DFT results

r²SCAN+rVV10 predicts that the neutral N_i defect in CuNi5Te8 [I-4m2] (28-atom supercell, referenced to the pure elements) has an E_form of 2.75 eV. HSE predicts that the neutral V_Nb defect (16-fold site) in Nb4SiC2 [Cmcm] (42-atom supercell, referenced to the pure elements) (remark: doubtful: it includes the strain energy of another functional's geometry) has an E_form of 3.43 eV. r²SCAN gives the neutral Ar_i defect in Zr3SnTe8 [P6_3mc] (24-atom supercell, referenced to the pure elements) an E_form of 1.94 eV. HSE predicts that a neutral Se vacancy (site 3 of 3) in Cd5HgSSe5 [R3] (24-atom cell, from the pure elements) (remark: doubtful: it includes the strain energy of another functional's geometry) has an E_form of 2.57 eV. MS-PBEl predicts that the neutral V_N defect (site 1 of 2) in TaWN [P31m] (27-atom supercell, referenced to the pure elements) (remark: doubtful: it includes the strain energy of another functional's geometry) has an E_form of 1.00 eV. HSE predicts that a neutral Rh-on-Ni antisite in YRhNiB2C [I-4m2] (30-atom cell, from the pure elements) (remark: doubtful: it includes the strain energy of another functional's geometry) has an E_form of -0.34 eV. SOGGA11 gives a neutral As vacancy (site 7 of 8) in Ga3AlAs4 [R3m] (48-atom cell, from the pure elements) (remark: doubtful: it includes the strain energy of another functional's geometry) an E_form of 2.92 eV. r²SCAN+SOC gives the neutral B_C defect (site 2 of 2) in LaYBC2 [I4mm] (25-atom supercell, referenced to the pure elements) an E_form of 0.49 eV. SevenNet-l3i5 (machine-learned potential) predicts that the neutral H_i defect in H3CuZnO3Cl [P2_1/m] (36-atom supercell, referenced to the pure elements) has an E_form of -0.19 eV. LDA gives a neutral Zr interstitial in Zr6Al2P [P-62m] (27-atom cell, from the pure elements) (remark: doubtful: it includes the strain energy of another functional's geometry) an E_form of 1.42 eV. GGA-PBEsol gives the neutral V_Zn defect in CsKZnSn [Ama2] (32-atom supercell, referenced to the pure elements) an E_form of 0.67 eV. PET-OMat-S (machine-learned potential) predicts that the neutral V_Ru defect (site 1 of 2) in Ru2Ni3CuAl6 [P4mm] (48-atom supercell, referenced to the pure elements) has an E_form of 1.35 eV.